First-principles data

## ε-TiH2 [#139], ε_biax = +1% in the (110) plane, all other strains zero
WC results
density of states within about 0.2 eV of the Fermi level: 0.404 states/eV per atom
mean Fermi velocity: 2.303 10⁵ m/s

## Re1 S4 Sn1 [#10]
DFT (r2SCAN) results
density of states within about 0.2 eV of the Fermi level: 0.624 states/eV per atom

## Al1 N2 Nb1 [#164]
DFT (r2SCAN) results
density of states within about 0.2 eV of the Fermi level: 0.243 states/eV per atom

## Ir1 Ru5 [#155], -3% uniaxial strain parallel to [11-20]
rSCAN results
density of states within about 0.2 eV of the Fermi level: 0.816 states/eV per atom

## Al2 Co1 Ti1 [#123]
DFT (PBE) results
density of states within about 0.2 eV of the Fermi level: 0.782 states/eV per atom
mean Fermi velocity: 3.156 10⁵ m/s
largest spin moment on one atom: 0.084 μB

## L11 CuPt
DFT (PBEsol) results
density of states within about 0.2 eV of the Fermi level: 0.446 states/eV per atom
mean Fermi velocity: 7.115 10⁵ m/s

## Mn1 Nb1 Pb1 [#189]
vdW-DF-cx results
density of states within about 0.2 eV of the Fermi level: 0.824 states/eV per atom
spin polarisation near the Fermi level: -17.16 %
largest spin moment on one atom: 3.082 μB

## Al1 Au1 Te2 [#166]
DFT (PBEsol) results
density of states within about 0.2 eV of the Fermi level: 0.454 states/eV per atom
mean Fermi velocity: 7.129 10⁵ m/s

## Pt1 Zn1 [#166]
DFT (r2SCAN) results
density of states within about 0.2 eV of the Fermi level: 0.461 states/eV per atom
mean Fermi velocity: 7.557 10⁵ m/s

## Mo1 N5 Ti4 [#166]
WC results
remark: doubtful
density of states within about 0.2 eV of the Fermi level: 0.413 states/eV per atom

## FePtPdNi [Pmmm]
WC results
density of states within about 0.2 eV of the Fermi level: 0.795 states/eV per atom
mean Fermi velocity: 3.123 10⁵ m/s
spin polarisation near the Fermi level: -55.79 %
largest spin moment on one atom: 3.181 μB

## Ag1 Cu1 Ni4 Sn2 [#166], +0.75% biaxial strain parallel to (10-10)
DFT (PBE) results
density of states within about 0.2 eV of the Fermi level: 0.562 states/eV per atom
energy relative to the unstrained cell: 0.710 meV/atom
mean in-plane stress, positive in tension: 1.055 GPa